DFT results

Within vdW-DF-C09, MgMoF6 in C2/m, monoclinic is found to have an atomic volume of 12.7 Å3/atom.